{"formula": "rhombohedral RbDyO2", "sg": "R-3m", "case": "(11-20) surface plane, t_film = 3.5 Å", "xc": "PBEsol", "magnetic moment [μB/atom]": 1.25}
{"formula": "Mg2CuF8", "sg": "C2/m", "xc": "HSE06", "magnetic moment [μB/atom]": 0.09}
{"formula": "monoclinic BaSrRu2Te2O12", "sg": "C2", "xc": "HSE06", "magnetic moment [μB/atom]": 0.22}
{"formula": "trigonal FeCoNi2", "sg": "P-3m1", "case": "(10-10) surface plane, t_film = 8.5 Å", "xc": "LDA", "magnetic moment [μB/atom]": 1.41}